We ran r²SCAN on Ti substituting for As in a sheet of InAsS3 (1 in 4) and found that its substitution energy E_sub is -3.42 eV.
We ran SevenNet-0 (machine-learned potential) on V_H⁰ in orthorhombic Na2CsH2F (space group Immm) (30-atom cell, chemical potentials of the pure elements) (remark: doubtful: it relaxed to a cell whose proportions differ from the given one's by over 8%) and found that its defect formation energy is 0.30 eV.
When a neutral N interstitial in Ti3Si2 (space group P4/mbm) (30-atom cell, Ti-rich) is calculated with LDA (remark: doubtful: it includes the strain energy of another functional's geometry), the defect formation energy is -3.39 eV.
When monoclinic SrGeN2 (space group P2_1/c) is calculated with r²SCAN (remark: doubtful), the harmonic average of the effective mass of holes over crystal directions is 1.933 m0.
When cubic IrMoZrHf (space group F-43m) is calculated with PBEsol, the density of states within about 0.4 eV of the Fermi energy is 0.755 states/eV per atom.
When V_Mg⁰ in tetragonal Sn2YMg (space group P4/mmm) (simulation box of 32 atoms) is calculated with HISS, the density of states within about 0.4 eV of the Fermi energy is 0.399 states/eV per atom.
When cubic InCuRhNb (space group F-43m) is calculated with HSE06, the computed lowest direct bandgap is 1.149 eV.
We ran vdW-DF-cx on Si_Al in tetragonal AlHf2 (space group I4/mcm) (x_Si = 25%) and found that its density of states within about 0.4 eV of the Fermi energy is 0.967 states/eV per atom.
When a (001)-cut slab of AlNi2Pt6 (approximately 8 Å thick, indexed in the ordered unit cell, with Rh on the outermost Pt sites) is calculated with HSE06, the E_vac − E_F is 4.66 eV.
When rhombohedral Sn4Cu2Pd (space group R-3m) is calculated with r²SCAN, the ΔE_f is -0.10 eV atom⁻¹.
We ran r²SCAN on Pt_Ni (site 3 of 3) in tetragonal Ni3CoFe6 (space group P4mm) (x_Pt = 16.7%) and found that its unit-cell parameter a is 2.541 Å, its c is 18.11 Å, its doped-site bond distance d_avg, averaged over the 12 nearest neighbours is 2.587 Å and its per-atom volume change ΔV/V_0 is 2.742 %.
We ran PET-MAD-S 1.6 (machine-learned potential) on a neutral Pd vacancy in Pd3Te2 (space group R32) (35-atom cell, Pd-rich) and found that its defect formation energy is 1.00 eV.
We ran PBEsol on V_Mg⁰ (8-fold site) in trigonal Zn3Mg6Sr2 (space group P31m) (33-atom cell, chemical potentials of the pure elements) and found that its defect formation energy is 0.72 eV.
When tetragonal HgRb2GeSe4 (space group I-42m) is calculated with r2SCAN+D3(BJ)+SOC, the computed VBM–CBM gap is 1.79 eV.
When trigonal Al2TbSi2 (space group P-3m1) is calculated with HISS, the computed VBM–CBM gap is 0.00 eV.
We ran PBEsol on Vac_Te⁰ (site 4 of 4) in orthorhombic ReVMo2Te8 (space group Imm2) (simulation box of 24 atoms) (remark: doubtful) and found that its cell spin magnetic moment is 0.000 μB.
We ran HSE06 on Sb_Pb (8-fold site) in antiferroelectric ZrPbO3 (substituted fraction x = 1/8) and found that its computed widest band gap in the vicinity of the Fermi level is 2.653 eV and its computed energy gap between occupied and unoccupied states is 0.000 eV.
When a tetragonal Al8Ru(110) slab (space group I4/mmm) (11.9 Å slab) is calculated with LDA, the E_vac − E_F is 4.48 eV.
We ran r2SCAN+D3(BJ) on InAl2Se3 (space group C2/m) and found that its cell volume per atom is 26.7 Å³ per atom.
When MgAgZn2Se4 (space group I-42m) is calculated with rev-vdW-DF2, the density of states within about 0.4 eV of the Fermi energy is 0.501 states/eV per atom.
When Ag_Ge in pyrite-type GeN2 (space group Pa-3) (substituted fraction x = 1/16) is calculated with LDA+SOC, the computed widest band gap in the vicinity of the Fermi level is 1.377 eV and the computed energy gap between occupied and unoccupied states is 0.000 eV.
When orthorhombic Rb2Cs2TeSe (space group Imma) is calculated with SevenNet-0 (machine-learned potential), the bulk elastic modulus is 11 GPa.
When Ca_Y (site 1 of 2) in triclinic Sc3Y2LaO9 (space group P1) (substituted fraction x = 1/4) is calculated with AM05 (remark: doubtful: it includes the strain energy of another functional's geometry), the substitution energy E_sub is 3.55 eV.
When the (11-20) surface of SrAuAs (space group P-6m2) (4.4 Å film) is calculated with WC, the CBM depth below vacuum is 2.54 eV.